Computed values

Compound; Symmetry; System; Functional; Surface energy σ [J m⁻²]
(010) orthorhombic AgSc2Se surface; No. 63; -; r2SCAN meta-GGA; 0.51
(110) tetragonal Ga2TeSe4 surface; No. 87; -; r2SCAN meta-GGA; 0.23
Ca3PdN; Pnma; (010) surface; r2SCAN meta-GGA; 0.74
(111) cubic TlTi3N surface; No. 221; -; r2SCAN meta-GGA; 1.76